DFT results

| formula | symmetry | system | theory | result |
|---|---|---|---|---|
| Al1 B6 N4 P3 | R3m, rhombohedral | (0001)-plane biaxial strain: +3%, cell clamped out of plane | MACE-MPA-0 (machine-learned potential) | softest optical mode frequency at q = 0 (negative if unstable) 81.06 1/cm |
| ordered Sn0.75Si0.25O2 | P-4m2, tetragonal | P = 2.5 GPa | DFT-HSE06 | softest optical mode frequency at q = 0 (negative if unstable) -254.3 1/cm |
| Cs1 F6 Ge2 K1 | Pm, monoclinic | - | DFT-r2SCAN | softest optical mode frequency at q = 0 (negative if unstable) 41.12 1/cm |
| O4 Sb1 Y1 | Cmmm, orthorhombic | - | DFT (LDA) | softest optical mode frequency at q = 0 (negative if unstable) 90.94 1/cm |
| ordered Ga0.125Al0.875N | Cmmm, orthorhombic | - | DFT-r2SCAN | softest optical mode frequency at q = 0 (negative if unstable) 190.2 1/cm; mean κ_lat (T = 300 K) 34.27 W m⁻¹ K⁻¹; lattice thermal conductivity (κ_xx + κ_yy + κ_zz)/3 at 300 K with one isotope per element 34.45 W m⁻¹ K⁻¹ |
| BaHgSe2 (barium mercury selenide) | Amm2, orthorhombic | - | DFT-r2SCAN | softest optical mode frequency at q = 0 (negative if unstable) 23.78 1/cm; mean electronic dielectric constant ε_∞ 6.704; directionally averaged long-wavelength refractive index 2.589 |
| Y-Au-Ga compound YAuGa | P63/mmc, hexagonal | - | BEEF-vdW | softest optical mode frequency at q = 0 (negative if unstable) 32.99 1/cm |
| Zr-Ti-Nb compound Zr2TiNb6 | Fmmm, orthorhombic | P = 6 GPa | PET-MAD-S 1.6 (machine-learned potential) | softest optical mode frequency at q = 0 (negative if unstable) 74.94 1/cm |